CaPd4As2 (P42/mnm, No. 136) was studied in r²SCAN, where its incompressibility equals 128 GPa.

Within r²SCAN, A15 Zr3Sn is found to have an incompressibility of 106 GPa.

Within r²SCAN, tetragonal scheelite bismuth vanadate is found to have an incompressibility of 138 GPa. Experimentally, BiVO4 (C2/c) has a bulk modulus of 150 GPa.

Within r2SCAN+rVV10, Cu2ZnSiTe2Se2 (C2, No. 5) is found to have an incompressibility of 65 GPa.